First-principles data

Task: estimate the ωB97M-V without VV10//ωB97X-D3(BJ) result for gaseous nPrOH (name: 1-propanol).
Answer: dipole moment 1.51 D and mean static electronic polarizability 6.75 Å³

Q: What does RPBE//r²SCAN+rVV10 give for the etch step (*O)3SiF + ClF3(g) → (*O)2SiF2 + *OClF2 (ClF3 breaking the Si-O back bond) on α-cristobalite SiO2(101) surface with a coverage of 4.9 F/nm² (in-plane cell area of 1.63 nm²) (remark: r2SCAN+rVV10 missed its lab check on barriers; a lower path may exist; other bonds change too)?
A: The reverse barrier is -0.09 eV.

Q: What does r2SCAN give for an O atom (bonded to 1 In and 2 Ga; 3.74 Å from the defect) at interstitial H (charge +1; as a hydroxyl; nearest metals Ga at 2.3 Å, Zn at 2.6 Å, In at 2.8 Å, In at 2.9 Å and In at 3.0 Å) in InGaZnO4 in the amorphous phase (remark: not checked against measurements; a learned potential made the glass; includes a lasting rearrangement of the glass; without the cell's charged background, about 0.2 eV higher per unit of positive charge; with the core hole its sign may differ)?
A: The initial-state O 1s binding-energy shift (relative to its element's mean in the defect-free film) is 0.13 eV and the initial-state O 1s binding-energy shift (relative to the same atom without the defect) is -0.17 eV.

Q: What does r²SCAN+rVV10 give for monoclinic (P21/c) HfO2 with Sn on 6.25% of the cation sites (stress-free, one quasi-random Hf30Sn2O64 cell)?
A: The effective coordination number of Sn is 6.5, the mean bond length of Sn is 2.111 Å, the effective coordination number of Hf is 6.7, the mean bond length of Hf is 2.126 Å, the effective coordination number of O is 3.4 and the mean bond length of O is 2.126 Å.

Q: What does r²SCAN-D4//ωB97X-D3(BJ) give for the gas-phase ion-pair formation e⁻ + Si(NH2)(OMe)3 → Si(OMe)3⁺ + NH2⁻ + e⁻ (remark: not checked against measurements)?
A: The thermochemical threshold energy at 0 K is 10.30 eV.

Q: What does r²SCAN+rVV10 give for B substitutional at the Se site of freestanding single-layer InSe (remark: a lower bound, as the guest's own compounds aren't counted; not checked against measurements)?
A: The formation energy when neutral (In-rich, with B from α-B) is 3.42 eV and the formation energy when neutral (Se-rich, with B from α-B) is 4.62 eV.

Q: What does harmonic transition-state theory on rev-vdW-DF2 give for the bimolecular surface reaction of Al(CH3)2 and MoO2Cl2 adsorbates to Al(CH3)2Cl and MoO2Cl adsorbates on the (110) face of molybdenum (remark: this method missed its lab check on barriers; only an estimate, as no saddle converged)?
A: The log10 of the forward rate constant in s⁻¹ (200 °C, per site at unit coverages) is 8.8, the log10 of the forward rate constant in s⁻¹ (300 °C, per site at unit coverages) is 9.4, the log10 of the forward rate constant in s⁻¹ (400 °C, per site at unit coverages) is 9.8 and the log10 of the backward rate constant in s⁻¹ (300 °C, per site at unit coverages) is 10.6.

Task: estimate the optB88-vdW//r²SCAN+rVV10 result for the reaction [C6H5S]* + MoCl5 → Cl* + [C6H5S]MoCl4 at a full inhibitor layer of benzenethiol (bound by PhSH + NH2* → C6H5S* + NH3; 3.4 per nm²) on a-Si3N4 surface bearing 4.3 NH2 groups and 4.3 NH groups per nm² (supercell area of 1.16 nm²) (remark: not checked against measurements; its edge-sharing tetrahedra may be unusually reactive; one patch of a glass that a learned potential made; the slab has a lower form).
Answer: reaction energy (from the separated reactants to the adsorbed products) -1.30 eV and reaction energy (from the separated reactants to the separated products) -0.11 eV

Task: estimate the HSE06 result for Fe on Hf's site in monoclinic HfO2 in P21/c (charge +2, spin 3, about C1 symmetry, nucleus: Hf with 7 O at 2.02 to 2.23 Å, 3.91 Å from the atom with the most spin) (remark: hardly checked against measurements for such a metal; a lower, rearranged state exists; the isotropic part lacks core polarization).
Answer: isotropic ¹⁷⁷Hf hyperfine coupling a -5.03 MHz and axial ¹⁷⁷Hf hyperfine coupling b (A∥ = a + 2b) 0.12 MHz

Task: estimate the HSE06 ΔSCF on r²SCAN geometries result for an O atom (of a hydroxyl; neighbours Zn at 1.91 Å (which has 4 O), Zn at 1.95 Å (4 O), Zn at 2.07 Å (4 O); H at 1.017 Å; 1.02 Å from the defect) at interstitial H (charge +1; as a hydroxyl; nearest metals Zn at 2.2 Å, Zn at 2.4 Å, Zn at 2.5 Å, Ga at 2.7 Å and Zn at 2.9 Å) in amorphous oxide of Ga and Zn in the atomic ratio 2:1 (remark: a learned potential made the glass; without the cell's charged background, about 0.2 eV higher per unit of positive charge).
Answer: core-level O 1s binding-energy shift (relative to its element's mean in the defect-free film) 1.23 eV

Q: What does rev-vdW-DF2 give for TiBr4(s) (molecular crystal, space group Pa-3, 8 formula units per primitive cell) (remark: this method missed its lab check on differences between like compounds; melting and decomposition are ignored; this functional's sublimation energies depend on the pseudopotentials)?
A: The log10 of the vapor pressure in Pa (-50 °C) is -0.5, the log10 of the vapor pressure in Pa (0 °C) is 2.1, the log10 of the vapor pressure in Pa (25 °C) is 3.1, the log10 of the vapor pressure in Pa (50 °C) is 3.9 and the sublimation temperature at a vapor pressure of 1 Torr is 274 K.

Task: estimate the HSE06 on r²SCAN geometries (VASP) result for interstitial helium at an intrinsic stacking fault on the (111) plane of Ge in Fd-3m (q = 0, with respect to the lowest-energy site in the bulk) (remark: not checked against measurements).
Answer: site energy (1.7 Å from the fault's middle, beside 6 Ge) -0.271 eV